{"formula": "Sn2GeSi11", "sg": "P1", "case": "substitutional gallium on the tin site (next to 2 Si and 2 Sn), 1-in-4 replacement", "xc": "HSE06", "remark": "doubtful: it includes the strain energy of another functional's geometry", "substitution energy E_sub [eV]": -0.69}